DFT results

Calculations on Ca$_{2}$IrAlO$_{6}$ (calcium iridium aluminum oxide) in C2/m (fixed Ca$_{2}$IrGaO$_{6}$ cell) with DFT-LDA yield a max. atomic spin moment m$_{s}$ of 0.000 μ_B. With HISS, we obtain for the Fe-Al compound Fe$_{3}$Al in Fm$\bar{3}$m (remark: doubtful: the cells may be in different spin or electronic states, so their differences needn't come from the stated change) a V/N of 12.8 Å³ per atom. With MACE-MPA-0 (machine-learned potential), we obtain for ScTaFeGe$_{2}$ (scandium tantalum iron germanide) in C2/m (fixed ScZrFeGe$_{2}$ cell) a Hill shear modulus of 46.98 GPa, a polycrystalline Young's modulus (Hill) of 120.6 GPa, a VRH Poisson's ratio of 0.284, a polycrystalline longitudinal elastic wave velocity v$_{l}$ of 4.335 km s⁻¹, a polycrystalline transverse sound velocity of 2.381 km s⁻¹ and a Debye temperature from elastic constants of 306.6 K. With GW (G0W0@LDA), we obtain for CHP$_{5}$O$_{3}$ in Cc a computed direct band gap of 1.992 eV. With DFT (PBEsol), we obtain for BrCa$_{4}$HN$_{2}$ in R$\bar{3}$m an E$_{form}$ of -1.22 eV/atom. With r2SCAN meta-GGA, we obtain for Ca$_{3}$O$_{3}$S$_{4}$Ta$_{2}$ in P6$_{3}$ an E$_{form}$ of -2.35 eV/atom. With DFT (PBEsol), we obtain for Al$_{2}$B$_{3}$N$_{7}$Sc$_{2}$ in Imm2 (fixed Ga$_{2}$Al$_{2}$B$_{3}$N$_{7}$ cell) an effective mass of electrons of 0.47 m_e. With PET-MAD-S 1.6 (machine-learned potential), we obtain for LaYO3 in R-3 (+0.75% biaxial strain in the (11-20) plane) an elastic strain energy of 0.959 meV per atom and a ⟨σ$_{∥}$⟩ (tension positive) of 1.266 GPa. Calculations on the Zr-Fe-Ni compound Zr$_{2}$FeNi$_{9}$ in P4/mmm with EAM (force field) (remark: without LO-TO splitting) yield a top zone-centre optical mode of 317 cm⁻¹. Calculations on the Cr-Ga compound CrGa$_{2}$ in P6/mmm with r2SCAN meta-GGA yield a D(E) averaged from about 0.2 eV below to about 0.2 eV above E$_{F}$ of 0.453 states/eV per atom, a mean Fermi velocity ⟨v$_{F}$⟩ of 5.846 10⁵ m/s, a spin polarization near the Fermi level of 11.90 %, a single-crystal elastic constant C11 of 93.96 GPa, a single-crystal elastic constant C12 of 111.2 GPa and a single-crystal elastic constant C13 of 25.60 GPa. With DFT (PBEsol), we obtain for the Yb-Pt compound YbPt$_{5}$ in Cm ((001) biaxial strain, ε = +2%) (remark: doubtful) an elastic strain energy of 13.39 meV per atom. Calculations on RuTi$_{2}$O$_{6}$ (ruthenium titanium oxide) in P312 with DFT (PBEsol) yield an E$_{form}$ of -2.37 eV/atom. Calculations on AsS$_{2}$ in R$\bar{3}$m with DFT-LDA yield an E$_{form}$ of -0.15 eV/atom. Calculations on Mn$_{2}$AlSi (manganese aluminum silicide) in I4/mmm (alternating spin-up and spin-down (100) planes) with DFT (PBEsol) yield a D(E) averaged from about 0.4 eV below to about 0.4 eV above E$_{F}$ of 0.779 states/eV per atom, a max. atomic spin moment m$_{s}$ of 2.015 μ_B and a total energy relative to the ferromagnetically initialized calculation of 67.74 meV per Mn atom. With r2SCAN+SOC, we obtain for HfRh4In2Si in P4/mmm a D(E) averaged from about 0.2 eV below to about 0.2 eV above E$_{F}$ of 0.448 states/eV per atom. Calculations on Cs$_{2}$NaAgF$_{6}$ (cesium sodium silver fluoride) in Fm$\bar{3}$m with SevenNet-0 (machine-learned potential) yield a V/N of 18.5 Å³ per atom.